interstitial O atom in the vicinity of the a-Al2O3/a-In3GaZn2O8 interface, distance to interface 1 = 1.3 Å, in a-Al2O3, CN(O) = 2 at q = +2, CN(Al) = 3 at q = -2 by TASK (remark: one site in one model; one charge is only metastable; includes a wider rearrangement of the stack; not converged with the cell's size; its depth differs with its charge; the same calculation in HSE06 missed its lab check) -> E(+2/+1) − EV, with EV of amorphous In3GaZn2O8 -1.12 eV
interstitial Ga atom in the vicinity of the a-HfO2/a-In3GaZn2O8 interface, 0.0 Å into the amorphous In3GaZn2O8 from interface 2, bonded to 4 O at charge +3, bonded to 1 Ga + 3 O at charge +1 by HISS (remark: one site in one model; one charge is only metastable; includes a wider rearrangement of the stack; not converged with the cell's size; the same calculation in HSE06 missed its lab check) -> E(+3/+2) − EV, with EV of amorphous In3GaZn2O8 4.62 eV